Calculated properties

Calculations on interstitial H in NiPt3Si4 in Pm with PBEsol yield a binding energy Eb of one inserted H atom of -1.11 eV, a partial atomic volume of a single added H atom of 4.1 Å3 and a M_tot(host cell + one H atom) − M_tot(host cell) of 0.00 Bohr magnetons.
With BEEF-vdW, we obtain for H_i in LuGa3 intermetallic in P6_3/mmc a binding energy Eb of one inserted H atom of -0.79 eV, a partial atomic volume of a single added H atom of 5.8 Å3 and a M_tot(host cell + one H atom) − M_tot(host cell) of 0.00 Bohr magnetons.
Calculations on H_i in W2Pr3Li3O12 garnet with r2SCAN (remark: 4f moments left out) yield a binding energy Eb of one inserted H atom of -1.03 eV, a partial atomic volume of a single added H atom of 4.3 Å3 and a M_tot(host cell + one H atom) − M_tot(host cell) of 1 Bohr magnetons.
With r2SCAN, we obtain for H_i in gamma′-Co3Ti a binding energy Eb of one inserted H atom of 0.10 eV, a partial atomic volume of a single added H atom of 1.1 Å3, a M_tot(host cell + one H atom) − M_tot(host cell) of -1 Bohr magnetons and a total moment difference M_tot(host) − M_tot(host + one H atom) of 1.00 Bohr magnetons.
Calculations on interstitial H in TbPdTl in P-62m with r2SCAN (remark: 4f moments left out) yield a binding energy Eb of one inserted H atom of 0.40 eV, a partial atomic volume of a single added H atom of 3.5 Å3 and a M_tot(host cell + one H atom) − M_tot(host cell) of 0.00 Bohr magnetons.
With r2SCAN, we obtain for H_i in PtCuBe4 intermetallic in F-43m (remark: in a cell of 24 atoms) a binding energy Eb of one inserted H atom of -0.82 eV and a partial atomic volume of a single added H atom of 3.0 Å3.
Calculations on H_i in potassium lanthanum boride (KLa3B24) in Im-3m with r2SCAN yield a binding energy Eb of one inserted H atom of -1.45 eV, a partial atomic volume of a single added H atom of 3.5 Å3 and a M_tot(host cell + one H atom) − M_tot(host cell) of 0.00 Bohr magnetons.
With r2SCAN, we obtain for interstitial H in Co2IrPd6Pt in P4/nmm a binding energy Eb of one inserted H atom of 0.07 eV, a partial atomic volume of a single added H atom of 2.7 Å3, a M_tot(host cell + one H atom) − M_tot(host cell) of 0.78 Bohr magnetons and a total moment difference M_tot(host) − M_tot(host + one H atom) of -0.78 Bohr magnetons.
Calculations on interstitial H in NdMg3 in Fm-3m with r2SCAN (remark: 4f moments left out) yield a binding energy Eb of one inserted H atom of 0.20 eV, a partial atomic volume of a single added H atom of -0.6 Å3 and a M_tot(host cell + one H atom) − M_tot(host cell) of 0.00 Bohr magnetons.
Calculations on interstitial H in HfCoAs in F-43m with r2SCAN yield a binding energy Eb of one inserted H atom of -1.50 eV, a partial atomic volume of a single added H atom of 4.5 Å3 and a M_tot(host cell + one H atom) − M_tot(host cell) of 0.96 Bohr magnetons.
With r2SCAN, we obtain for H_i in eta-Sn4Au in Ccce a binding energy Eb of one inserted H atom of -0.60 eV, a partial atomic volume of a single added H atom of 8.6 Å3 and a M_tot(host cell + one H atom) − M_tot(host cell) of 0.00 Bohr magnetons.
Calculations on H_i in niobium gallium germanide (Nb2Ga5Ge) in P-4m2 with r2SCAN yield a binding energy Eb of one inserted H atom of -1.41 eV, a partial atomic volume of a single added H atom of 5.4 Å3 and a M_tot(host cell + one H atom) − M_tot(host cell) of 0.00 Bohr magnetons.